{"formula": "MgRhSn4", "sg": "I4/mcm", "xc": "r2SCAN+rVV10", "bulk elastic modulus [GPa]": 74}
{"formula": "C2Lu3Sb (10-12)", "sg": "P63/mmc", "xc": "DFT (r2SCAN)", "work function [eV]": 3.5}
{"formula": "Ca4N4Zr", "sg": "P-1", "case": "H substituting for N", "xc": "the study of a defect in HSE06 (with r2SCAN's lattice and size correction)", "donor ionisation energy E_C − E_D calculated with HSE06 [eV]": 0.43, "HSE06 depth of the defect's deepest level from the nearer band edge [eV]": 0.65}
{"formula": "Ge2InPt7", "sg": "I4/mmm", "xc": "DFT (r2SCAN)", "ΔE_f [eV per atom]": -0.4}
{"formula": "Mg2O5W", "sg": "Cmcm", "xc": "hybrid DFT (HSE06)", "min[E_CB2(k) − E_CB1(k)] for k near the CBM (HSE06, up to 5 eV) [eV]": 0.11}
{"formula": "Ge16O48PdSr15", "sg": "I4/mmm", "case": "no spin", "xc": "r2SCANh", "cell volume per atom [A^3/atom]": 11}
{"formula": "Pt8Re2Rh", "sg": "C2/m", "xc": "DFT (r2SCAN)", "bulk elastic modulus [GPa]": 289}
{"formula": "Li5Ni7O12", "sg": "P1", "xc": "DFT (r2SCAN)", "bulk elastic modulus [GPa]": 145}
{"formula": "Er5Pd2Sc2Sn2 (130)", "sg": "Imm2", "xc": "DFT (r2SCAN)", "surface energy per unit area [J m⁻²]": 1.1}
{"formula": "Be4Mo (110)", "sg": "I4/mmm", "xc": "DFT (r2SCAN)", "work function [eV]": 4.7}
{"formula": "P12Ru19Zr5", "sg": "P-62m", "xc": "DFT (r2SCAN)", "total magnetic moment per atom [μB/atom]": 0.0}
{"formula": "calcite-type InBO3", "sg": "R-3c", "xc": "derived from a search for surface states (r2SCAN)", "fraction of the bulk semilocal band gap retained at the surface [%]": 80}